DFT results

TlAl3TeO8 (space group R-3m); r2SCAN+rVV10; formation energy: -2.26 eV/atom
Cs2CdIBr3 (space group P4/nmm); r²SCAN; volume: 41.1 Å³/atom
CaSnN2 (space group I-42d), no spin; r²SCAN; density: 4.91 g/cm³; cohesive energy: 4.29 eV/atom
TaMnNi2 (space group I-4m2); r²SCAN; largest atomic moment: 3.19 μB; magnetisation: 0.77 T; size of the spin polarisation at Fermi level: 58 %; lead of parallel spins over the best other order: 134 meV per magnetic atom
NaAg₃Te₂ (space group P2₁, monoclinic); PBE; net magnetic moment: 0.00 μB/atom
CsAg₂AuTe₂ (space group P1, triclinic), start: r²SCAN; GW (G0W0@r2SCAN); calculated band gap: 1.65 eV
CuNBr (space group Cmce, orthorhombic); r2SCAN+rVV10; density: 4.32 g/cm³; cohesive energy: 3.70 eV/atom
N3S3F3 (space group R-3); r2SCAN+D4; volume: 15.2 Å³/atom
RbPbF₃ (space group Cmcm, orthorhombic); r2SCAN+rVV10; formation energy: -2.69 eV/atom
Ca₂MgSi₂O₇ (space group P-42₁m, tetragonal); HSE06; net magnetic moment: 0.00 μB/atom
Li₄NiFeO₆ (space group C2, monoclinic); r2SCAN+U; largest atomic moment: 1.83 μB; magnetisation: 0.00 T; lead of parallel spins over the best other order: -0.6 meV per magnetic atom
spinel CoCr₂O₄ (space group Fd-3m, cubic); r2SCAN+U+rVV10; density: 5.22 g/cm³; energy above competing phases: -72 meV/atom; vs expt.: density = 5.14 g/cm³ (cubic)
LiThAs (space group I4/mmm, tetragonal); r²SCAN; formation energy: -1.01 eV/atom
Na₅Nb₂Se₈I₅ (space group P1, triclinic); HSE06; calculated band gap: 1.72 eV
Sr₂FeTaO₆ (space group I4/m, tetragonal); PBE; largest atomic moment: 3.79 μB; magnetisation: 0.00 T; lead of parallel spins over the best other order: -48 meV per magnetic atom
Sc₅Re₂C₇ (space group Cmmm, orthorhombic); r²SCAN; net magnetic moment: 0.00 μB/atom
BeGeN2 (space group Pna21); r²SCAN; formation energy: -0.73 eV/atom
NH₄SnI₅ (space group P-42m, tetragonal); r²SCAN; volume: 38.0 Å³/atom
Mg3BePo4 (space group I-42m); HSEsol; calculated least direct gap: 1.81 eV; density: 5.78 g/cm³; energy above competing phases: 25 meV/atom
Np₂Zn₁₇ (space group R-3m, rhombohedral); r²SCAN; density: 8.80 g/cm³; energy above competing phases: -43 meV/atom; cohesive energy: 2.00 eV/atom; states at Fermi level: 0.26 per eV per atom
SrGaTaO₅ (space group C2/c, monoclinic); HSE06; calculated band gap: 5.25 eV
Fe₁₁Co₃Ir₂ (space group P4/mmm, tetragonal); r²SCAN; formation energy: -0.16 eV/atom
Li₄Mg₃Hg₂ (space group R3, rhombohedral); r²SCAN; density: 4.88 g/cm³; cohesive energy: 1.59 eV/atom; states at Fermi level: 0.29 per eV per atom
Cr₃(BO₃)₂ (space group P2/m, monoclinic); r2SCAN+U; density: 3.39 g/cm³; energy above competing phases: 154 meV/atom
Ba₂Ca(BO₃)₂ (space group C2/m, monoclinic); HSE06; calculated least direct gap: 6.37 eV
Tl2AgSbSe4 (space group I-42m); r2SCAN+rVV10; net magnetic moment: 0.00 μB/atom
orthorhombic NaOH; r2SCAN+rVV10; density: 2.17 g/cm³; energy above competing phases: 12 meV/atom; cohesive energy: 3.56 eV/atom; vs expt.: density = 2.03 g/cm³, cohesive energy = 999.75 kJ/mol (enthalpy of atomisation at 298.15 K)
Na₃TeF (space group Pm-3m, cubic); PBE; density: 3.37 g/cm³; cohesive energy: 3.01 eV/atom
Sc₄In₂TeO₁₂ (space group P1, triclinic); r²SCAN; formation energy: -2.78 eV/atom
Na₃Li₃Hg₂ (space group Pn-3m, cubic); r²SCAN; formation energy: -0.17 eV/atom
NaCrTe₂ (space group R-3m, rhombohedral); PBE; volume: 26.6 Å³/atom
Ge₂AsP₃ (space group Pnma, orthorhombic); r²SCAN; volume: 23.2 Å³/atom